{"formula": "NH2/NH-terminated β-Si3N4(0001) (6.0 and 6.0 nm⁻², respectively)", "case": "reaction N-Ta(NH2)(NMe2)3* + NH3 → N-Ta(NH2)2(NMe2)2* + HNMe2 (co-reactant's ligand exchange; following N-H* + Ta(NMe2)5 → N-Ta(NMe2)4* + HNMe2 and then N-Ta(NMe2)4* + NH3 → N-Ta(NH2)(NMe2)3* + HNMe2; the grafted Ta is bonded to one NH of the surface), lateral cell size 1.50 nm²", "xc": "r²SCAN+rVV10", "length of the newly formed Ta–N bond in the product [Å]": 2.02}